First-principles data

* double perovskite Sr2CrTaO6 (111) surface, terminated by a half-occupied layer of Cr over SrO3, from the bulk band edges: r2SCAN+U ionization potential 4.01 eV
* antiperovskite Ti3AlN (110) surface, terminated by TiAlN over 2 Ti and, on the other side, terminated by 2 Ti over TiAlN: r²SCAN mean surface energy 2.47 J/m², mean tensile surface stress averaged over directions 2.2 N/m